* Σ3 (111)[1-10] symmetric tilt CSL boundary in CsCl-type RhAl with Rh substituted by Mg, solute coverage of one atom per 0.61 nm²: r2SCAN meta-GGA (remark: not checked against measurements; the solute relaxes over 1 Å off that site) lowest segregation energy, referenced to a substitutional site in bulk RhAl (negative values favour segregation) -1.44 eV
* gas-phase ion-pair formation e⁻ + Sc(OH)(OiPr)2 → Sc(OH)(OiPr)⁺ + OiPr⁻ + e⁻: ωB97M-V//ωB97X-D3(BJ) (remark: not checked against measurements) thermochemical onset at 0 K 8.94 eV
* interstitial H in amorphous In-Ti oxide (In:Ti = 5:1): HISS (remark: a learned potential made the glass; leaves out levels buried in the valence band) standard deviation among sites of the filled Kohn-Sham level of hydrogen, charge state -1 0.20 eV
* monoclinic HfO2 [P21/c], Ca on Hf's site next to interstitial Cu, charge +2, spin 1/2, about C1 symmetry, nucleus: O with 2 Hf at 2.07 to 2.10 Å, 1 O at 2.30 Å and 1 Ca at 2.37 Å, with the most spin: DD-PBE0 on HSE06 geometries ¹⁷O A_iso -55.5 MHz, anisotropic part b of the ¹⁷O hyperfine interaction (A∥ = a_iso + 2b) -84.0 MHz, C_Q(¹⁷O) -9.25 MHz, net unpaired spin inside the atomic Voronoi polyhedron 0.533 electrons